First-principles data

We ran r²SCAN+rVV10 on C₃₄H₃₀N₄S₂ [P-1, no. 2] and found that its theoretical least direct gap is 0.75 eV.
We ran HSE on Ba₂O(OH)₂ [C2/m, no. 12] and found that its theoretical least direct gap is 4.64 eV and its theoretical band gap with spin-orbit coupling is 4.36 eV.
When SrGe2F11 [Ima2] is calculated with HSE, the theoretical least direct gap is 2.79 eV.
We ran HSE on LaZnInSe₃ [Pnma, no. 62] and found that its theoretical least direct gap is 1.65 eV and its theoretical band gap with spin-orbit coupling is 1.59 eV.
We ran r²SCAN on La₃Ti₂TaO₁₁ [Pmc2₁, no. 26] and found that its theoretical least direct gap is 3.39 eV and its theoretical band gap with spin-orbit coupling is 3.29 eV.
We ran HSE on RbSmGeS₄ [P2₁/m, no. 11] (remark: 4f levels left out) and found that its theoretical least direct gap is 3.30 eV.
When LiYMo₃O₈ [P3m1, no. 156] is calculated with r²SCAN+U, the theoretical least direct gap is 1.33 eV.
When RbSnBrF₂ [P2₁/m, no. 11] is calculated with HSE, the theoretical least direct gap is 3.96 eV, the theoretical band gap with spin-orbit coupling is 3.86 eV and the theoretical least direct gap with spin-orbit coupling is 3.91 eV.
When S2O5F2 [P-421c] is calculated with HSE, the theoretical least direct gap is 8.07 eV and the theoretical band gap with spin-orbit coupling is 8.07 eV.
When Rb₂Th(BO₃)₂ [R-3m, no. 166] is calculated with HSE, the theoretical least direct gap is 5.70 eV, the theoretical band gap with spin-orbit coupling is 5.70 eV and the theoretical least direct gap with spin-orbit coupling is 5.70 eV.
When RbK5Bi2 [P3m1] is calculated with HSE, the theoretical least direct gap is 0.52 eV and the theoretical band gap with spin-orbit coupling is 0.00 eV.
When C13H8Br2O [Ccc2] is calculated with HSE, the theoretical least direct gap is 3.84 eV and the theoretical band gap with spin-orbit coupling is 3.78 eV.
We ran HSE on LaBeThN₃ [P2₁/m, no. 11] and found that its theoretical least direct gap is 1.48 eV, its theoretical band gap with spin-orbit coupling is 1.23 eV and its theoretical least direct gap with spin-orbit coupling is 1.47 eV.
When PtIn₆Ga₂O₈ [Fm-3m, no. 225] is calculated with GW (G0W0@r²SCAN), the theoretical least direct gap is 1.78 eV, the quasiparticle weight at valence top is 0.77, the quasiparticle weight at conduction bottom is 0.81, the theoretical band gap with spin-orbit coupling is 1.67 eV and the theoretical least direct gap with spin-orbit coupling is 1.67 eV.
When NaHoPd6O8 [Pm-3] is calculated with HSE (remark: 4f levels left out), the theoretical least direct gap is 0.49 eV.
We ran HSE on Cs₂ZrI₅Br [I4mm, no. 107] and found that its theoretical least direct gap is 2.61 eV, its theoretical band gap with spin-orbit coupling is 2.31 eV and its theoretical least direct gap with spin-orbit coupling is 2.33 eV.
We ran HSE on SnSi₂S₆ [C2/c, no. 15] and found that its theoretical least direct gap is 2.95 eV, its theoretical band gap with spin-orbit coupling is 2.73 eV and its theoretical least direct gap with spin-orbit coupling is 2.95 eV.
When Ca(NH2)2 [P21/c] is calculated with HSE, the theoretical least direct gap is 4.37 eV and the theoretical band gap with spin-orbit coupling is 4.19 eV.
When C₄H₆AgN₃ [I-42d, no. 122] is calculated with HSE, the theoretical least direct gap is 4.45 eV and the theoretical band gap with spin-orbit coupling is 4.23 eV.
We ran HSE on NaCuF₃ [P2₁/c, no. 14] and found that its theoretical least direct gap is 4.12 eV.
When stronalsite (Na₂SrAl₄Si₄O₁₆) is calculated with HSE, the theoretical least direct gap is 6.63 eV and the theoretical band gap with spin-orbit coupling is 6.63 eV.
We ran HSE on SrPbHg₂F₈ [I-4m2, no. 119] and found that its theoretical least direct gap is 4.41 eV, its theoretical band gap with spin-orbit coupling is 3.70 eV and its theoretical least direct gap with spin-orbit coupling is 4.36 eV.
We ran HSE on K₂PCl₅ [I4mm, no. 107] and found that its theoretical least direct gap is 4.10 eV and its theoretical band gap with spin-orbit coupling is 3.82 eV.
We ran HSE on Cs₃KAu₆S₅ [P31m, no. 157] and found that its theoretical least direct gap is 3.09 eV, its theoretical band gap with spin-orbit coupling is 2.96 eV and its theoretical least direct gap with spin-orbit coupling is 3.00 eV.